Simulation summary

| crystal | case | method | remark | smallest eigenvalue of the on-site force-constant matrix of Cu [eV/Å²] | intermediate principal value of the onsite force-constant tensor Φ<sub>ii</sub> of the copper atom [eV/Å²] | on-site spring constant k<sub>max</sub> of copper in the direction of greatest stiffness [eV/Å²] |
|---|---|---|---|---|---|---|
| MgO | Cu at the Mg position, neutral charge state with 1 unpaired electron | HSE06 | its small supercell probably lowers the symmetry; from a small supercell, whose images affect the defect strongly | 10.4 | 10.4 | 13.9 |